First-principles data

monoclinic CsSeO₂F (Cm, no. 8) by DFT-r2SCAN => crystallographic density Dx 4.30 g cm⁻³, atomisation energy per atom 3.63 eV per atom
tetragonal ZnInGaSe₄ (I4̄, no. 82) by DFT-r2SCAN => formation enthalpy -0.77 eV per atom
LuInO2 (R3m) by r2SCAN+rVV10 => magnetic moment per atom 0.00 μ_B/atom
orthorhombic NaPa₃O₈ (Cmmm, no. 65) by r2SCAN+rVV10 => formation enthalpy -3.75 eV per atom
trigonal CaBe₂P₂ (P3̄m1, no. 164) by r2SCAN+rVV10 => crystallographic density Dx 2.50 g cm⁻³, energy relative to competing phases -125 meV atom⁻¹, atomisation energy per atom 4.29 eV per atom
K3Na2InO4 (P21/c) by DFT-r2SCAN => V/N 18.1 Å³/atom
cubic Tl₂CuScCl₆ (Fm3̄m, no. 225) by DFT-r2SCAN => valence-band DOS effective mass 13.599 m_e, splitting between the top two valence bands at the VBM 0.00 eV, mean effective mass ratio max(me*, mh*)/min(me*, mh*) 1.00, heavier-carrier mean m* 2.32 m_e
zinc-blende beryllium sulfide by DFT-HSE06 => V/N 14.3 Å³/atom
tetragonal Rb₂CdF₄ (I4/mmm, no. 139) by DFT-r2SCAN => formation enthalpy -2.76 eV per atom
triclinic Ag₂ZnCl₆ (P1, no. 1) by r2SCAN+rVV10 => formation enthalpy -0.82 eV per atom
cubic LiIr₂Sn (Fm3̄m, no. 225) by phonons alone in r2SCAN, at 300 K => r2SCAN electron mean free path at 300 K 33.7 nm
tetragonal LaPd₂B₂C (I4/mmm, no. 139) by DFT-PBE => V/N 13.6 Å³/atom